Calculated properties

non-crystalline SiO2 with 4.1 surface OH groups per square nanometer, bis(ethylcyclopentadienyl)ruthenium adsorbed on a full inhibitor layer of (dimethylamino)trimethylsilane (bound by SiMe3(NMe2) + H* → SiC3H9* + C2H7N; 2.8 per nm²), lateral cell area: 1.45 nm² | r2SCAN+rVV10 (remark: not checked against measurements; one patch of a glass that a learned potential made; the slab has a lower form) | adsorption energy for molecular (undissociated) adsorption, negative if favourable -0.65 eV
Ru (0001), bare, RuO4 adsorbed on a full inhibitor layer of (dimethylamino)trimethylsilane (bound by SiMe3(NMe2) → SiC5H14N* + ½ H2; 1.9 per nm²), less one molecule per cell,, lateral cell area: 1.57 nm² | optB88-vdW//r2SCAN+rVV10 (remark: not checked against measurements) | adsorption energy for molecular (undissociated) adsorption, negative if favourable -3.95 eV
bare (100) face of TiN, (benzene)(1,3-cyclohexadiene)ruthenium adsorbed on a full inhibitor layer of bis(dimethylamino)dimethylsilane (bound by SiMe2(NMe2)2 → SiC4H12N* + C2H6N*; 1.1 per nm²), less one molecule per cell,, lateral cell area: 1.78 nm² | rev-vdW-DF2//r2SCAN+rVV10 (remark: not checked against measurements) | adsorption energy for molecular (undissociated) adsorption, negative if favourable -0.79 eV
amorphous Si3N4 with surface densities of 4.3 NH2 and 4.3 NH per nm², pentakis(dimethylamido)tantalum adsorbed, lateral cell area: 1.16 nm² | r2SCAN+rVV10 (remark: not checked against measurements; one patch of a glass that a learned potential made; the slab has a lower form) | adsorption energy for molecular (undissociated) adsorption, negative if favourable -1.04 eV
bare noncrystalline Al2O3, MoOCl4 adsorbed, lateral cell area: 1.11 nm² | r2SCAN+rVV10 (remark: one patch of a glass that a learned potential made; the adsorbed molecule has a nearly broken bond) | adsorption energy for molecular (undissociated) adsorption, negative if favourable -2.37 eV
W (110), bare, tris(tert-butoxy)(hydroxy)silane adsorbed, lateral cell area: 1.13 nm² | RPBE//r2SCAN+rVV10 (remark: not checked against measurements; crowded by its periodic images; the adsorbed molecule has a nearly broken bond) | adsorption energy for molecular (undissociated) adsorption, negative if favourable 1.51 eV
amorphous HfO2 with 6.7 OH per nm², tetrakis(tert-butoxo)hafnium adsorbed, 2.39 nm² cell | r2SCAN+rVV10 (remark: not checked against measurements; one patch of a glass that a learned potential made) | adsorption energy for molecular (undissociated) adsorption, negative if favourable -2.50 eV
Cu (111), bare, tetrakis(dimethylamido)hafnium adsorbed on a full inhibitor layer of 1-octanethiol (bound by OctSH → C8H17S* + ½ H2; 6.1 per nm²), lateral cell area: 1.48 nm² | optB88-vdW//r2SCAN+rVV10 (remark: not checked against measurements) | adsorption energy for molecular (undissociated) adsorption, negative if favourable -0.72 eV